Simulation summary

HSEsol run on RhCu4Al5, film, in (110) orientation,, film thickness ~9 Å, {310}-oriented with respect to the parent cubic axes finished: theoretical energy band gap = 0.00 eV
BEEF-vdW run on Y2RuNi3Si4 in P-4m2, Mn-for-Ni substitution (MnNi) (4-fold site), 1 out of 12 (remark: doubtful: it includes the strain energy of another functional's geometry) finished: substitutional energy = 0.65 eV
r2SCAN meta-GGA run on La2Ir3RhGe4 in P-4m2 finished: density of electronic states g(E) within roughly 0.4 eV on either side of the Fermi level = 0.509 states/eV per atom
PBEsol+SOC run on CdZn5Se6 in C222, Fe-for-Zn substitution (FeZn) (site 1 of 3), 1 out of 10 finished: total spin magnetic moment of the cell = 3.996 μ_B, highest spin moment of any atom = 3.253 μ_B, largest absolute orbital contribution to an atom's magnetic moment = 0.137 μ_B
r2SCAN meta-GGA run on WIr5Al4 in P4/mmm, (110)-oriented surface, 6.2 Å thick finished: workfunction = 4.99 eV
PBE0 run on Cd6SeTe5 in R3 finished: theoretical max. energy gap near EF = 2.068 eV, theoretical HOMO-LUMO energy gap ΔEHL = 2.068 eV
HSE03 run on MgCd3S2Se2 in R3m, (11-20)-oriented surface, 6.3 Å thick finished: theoretical direct band gap = 2.563 eV
SCAN+rVV10 run on Sn2HgBi2 in P-1 finished: density of electronic states g(E) within roughly 0.2 eV on either side of the Fermi level = 0.451 states/eV per atom
r2SCAN meta-GGA run on HfPtZn in Cmcm, (100) surface, 4.3 Å film finished: mean nearest-neighbour (NN) spacing = 2.599 Å, film thickness measured between the outermost atomic centers = 2.370 Å, minimum atomic pair distance r_min = 2.590 Å
HSE06 hybrid DFT run on Ta3CSe3, nanosheet finished: theoretical HOMO-LUMO energy gap ΔEHL = 0.119 eV
HSE06 hybrid DFT run on Y2CuAl3 in P6_3/mmc, (10-10)-oriented surface, 9.5 Å thick finished: workfunction = 3.15 eV
r2SCAN meta-GGA run on CsNa2TaS4 in I-42m finished: ΔHf = -1.42 eV atom⁻¹
DFT (PBEsol) run on ScMnRuSi2 in I-4m2, (100)-oriented surface, 7.7 Å thick finished: density of electronic states g(E) within roughly 0.2 eV on either side of the Fermi level = 0.544 states/eV per atom, spin polarisation near the Fermi level = -26.35 %, highest spin moment of any atom = 3.164 μ_B
MS0 run on Ca2MgGa3Al4 in P-4m2, neutral antisite Mg on the Ca sublattice (MgCa), 30-atom supercell, elemental reference states (remark: doubtful: it includes the strain energy of another functional's geometry) finished: formation enthalpy = 1.73 eV
N12 run on CaY2Au2ZnIn3 in Imm2 finished: density of electronic states g(E) within roughly 0.4 eV on either side of the Fermi level = 0.438 states/eV per atom
r2SCAN meta-GGA run on CuGaBr4 in I-4, Sn substituting for Ga, 12.5% Sn finished: total spin magnetic moment of the cell = 1 μ_B, highest spin moment of any atom = 0.159 μ_B
DFT-LDA run on β-BaV2P4O14, F-for-O substitution (F_O) (site 5 of 7), 1 out of 28 (remark: doubtful: it includes the strain energy of another functional's geometry) finished: substitutional energy = 1.34 eV
DFT (PBEsol) run on hcp aluminum in P6_3/mmc, Co on a lattice site (CoAl), 1 out of 36 finished: substitutional energy = -0.40 eV
r2SCAN meta-GGA run on Ti2CuAl3 in R-3m, neutral antisite Ti on the Cu sublattice (TiCu), cell size N_atoms = 48 finished: average displacement of first-nearest-neighbor atoms away from the defect site = 0.089 Å, maximum atomic displacement in the host lattice = 0.100 Å
MN15-L run on Pt3AuAs8 in R-3 finished: density of electronic states g(E) within roughly 0.4 eV on either side of the Fermi level = 0.287 states/eV per atom
HSE06 hybrid DFT run on Ir7Ga in Fm-3m, neutral C at an interstitial site (C_i), supercell size: 32 atoms, chemical potential limit: Ga-rich (remark: doubtful: it includes the strain energy of another functional's geometry) finished: formation enthalpy = 2.18 eV
revPBE0 run on Ba3Ti2S7 in I4/mmm, Te-for-S substitution (TeS) (site 3 of 3), 1 out of 14 (remark: doubtful) finished: theoretical max. energy gap near EF = 0.875 eV, theoretical HOMO-LUMO energy gap ΔEHL = 0.875 eV
SG4 run on CsClF6 in R-3m, (11-20)-oriented surface, 8.6 Å thick finished: electron affinity = 4.77 eV
HSEsol+SOC run on CuBiO3, film, in (001) orientation,, film thickness ~13 Å, plane indexed on the ordered lattice, Sb replacing the outermost Bi atoms finished: theoretical direct band gap = 1.745 eV
r2SCAN meta-GGA run on cubic STO in Pm-3m, Mo-for-Ti substitution (MoTi), 1 out of 8 finished: unit-cell edge length a = 3.917 Å, ⟨d⟩ from the doped site to its 6 NNs = 1.962 Å, atomic volume change ΔΩ/Ω0 = 0.744 %
HSE06 hybrid DFT run on CrGaAl2 in I4/mmm, Co-for-Cr substitution (CoCr), 1 out of 8 finished: density of electronic states g(E) within roughly 0.4 eV on either side of the Fermi level = 0.245 states/eV per atom, spin polarisation near the Fermi level = 1.29 %, total spin magnetic moment of the cell = 1.5 μ_B, highest spin moment of any atom = 3.443 μ_B
HSE06 hybrid DFT run on Mg2Cd4SeTe5 in P3m1 finished: theoretical max. energy gap near EF = 1.480 eV, theoretical HOMO-LUMO energy gap ΔEHL = 1.480 eV
r2SCAN+D3(BJ) run on Ti2Nb4CN5 in P1, neutral Nb vacancy (site 1 of 4), 36-atom cell finished: density of electronic states g(E) within roughly 0.4 eV on either side of the Fermi level = 0.354 states/eV per atom
HSE06 hybrid DFT run on TbNiAl2 in Cmcm, (001)-oriented surface, 3.4 Å thick finished: density of electronic states g(E) within roughly 0.2 eV on either side of the Fermi level = 0.488 states/eV per atom, spin polarisation near the Fermi level = 34.86 %, highest spin moment of any atom = 6.069 μ_B
HSE06 hybrid DFT run on VNb2TaC4 in P4/mmm (remark: doubtful: the cells may differ in a second way, such as a distortion that only some of them made, so their differences needn't come from the stated change) finished: density of electronic states g(E) within roughly 0.4 eV on either side of the Fermi level = 0.364 states/eV per atom
PET-OMat-S (machine-learned potential) run on Pd2InAl in P4/mmm, (110) surface, 4.3 Å film finished: surface energy = 0.98 J m-2
MS1 run on Ga2Al3P4As in Imm2 finished: mh* (harmonic average over directions) = 0.301 mₑ